Task: estimate the LAK on r2SCAN geometries result for a Ga atom (bonded to 4 O; 3.53 Å from the defect) at an O vacancy holding one H (charge +1; as H on metal; the missing O was bonded to 2 In and 1 Ga; nearest metals Ga at 1.8 Å, In at 2.3 Å, In at 2.7 Å, Zn at 3.2 Å and In at 3.5 Å) in low-density a-InGaZnO4 model with ρ = 4.75 g·cm⁻³ (remark: such values missed their lab check; a learned potential made the glass).
Answer: quadrupole coupling C_Q of ⁷¹Ga 21.4 MHz